[DFT-PBE] Ti [P6/mmm], (11-20) surface, 4.5 Å film: electronic density of states near the Fermi level (within about 0.2 eV) = 2.139 states/eV per atom
[DFT-PBEsol] orthorhombic tungsten diphosphide: electronic density of states near the Fermi level (within about 0.2 eV) = 0.181 states/eV per atom
[DFT-r2SCAN] orthorhombic NiTiSi2 [Pmn21], (100) surface, film 7.6 angstroms in thickness: electronic density of states near the Fermi level (within about 0.2 eV) = 0.427 states/eV per atom
[DFT-PBEsol] orthorhombic IrNbSi [Pnma], (001) surface, film 14.5 angstroms in thickness: electronic density of states near the Fermi level (within about 0.2 eV) = 0.647 states/eV per atom
[DFT-PBEsol] elemental rhodium (Rh), (110) slab, ca. 13 Å thick, outermost rhodium exchanged for silver: electronic density of states near the Fermi level (within about 0.2 eV) = 1.136 states/eV per atom
[DFT-PBEsol] rhombohedral CoFeSi4 [R-3m]: electronic density of states near the Fermi level (within about 0.2 eV) = 0.582 states/eV per atom
[DFT-PBEsol] rhombohedral Al3Co [R-3m], (11-20) surface, film 5.6 angstroms in thickness: electronic density of states near the Fermi level (within about 0.2 eV) = 0.691 states/eV per atom, degree of spin polarisation around EF = -30.87 %, largest single-site spin moment (m_max) = 1.076 μ_B
[DFT-PBE] HfZrCN [P3m1], (11-20) surface, 4.8 Å film: electronic density of states near the Fermi level (within about 0.2 eV) = 0.594 states/eV per atom
[DFT-PBEsol] rhombohedral CuAl [R-3m]: electronic density of states near the Fermi level (within about 0.2 eV) = 0.309 states/eV per atom, mean Fermi velocity ⟨vF⟩ = 9.596 10⁵ m/s
[DFT-PBEsol] tetragonal FeLiP [P4/nmm], (100) surface, film 5.5 angstroms in thickness (remark: doubtful): electronic density of states near the Fermi level (within about 0.2 eV) = 0.941 states/eV per atom
[DFT-PBEsol] orthorhombic PtCo2Fe [Pmmm], (110) surface, film 4.2 angstroms in thickness: electronic density of states near the Fermi level (within about 0.2 eV) = 1.018 states/eV per atom, degree of spin polarisation around EF = -55.92 %, largest single-site spin moment (m_max) = 2.777 μ_B
[DFT (LDA)] rhombohedral Pb2CGe [R3m], (11-20) surface, film 8.2 angstroms in thickness (remark: doubtful): electronic density of states near the Fermi level (within about 0.2 eV) = 0.453 states/eV per atom